{"compound": "silver sulfide", "space_group": "No. 19", "system": "(101) surface plane", "method": "DFT (r2SCAN)", "IP [eV]": 5.56}